ScAl3 in Pm-3m, cubic, freestanding (111) thin film (t = 1.89 nm), 8 atomic layers, with 3.5 O atoms/nm² adsorbed in an ordered layer on the top face; r²SCAN (remark: not checked against measurements); adsorption energy per O atom relative to ½ O2 (negative = bound, no ZPE) -4.86 eV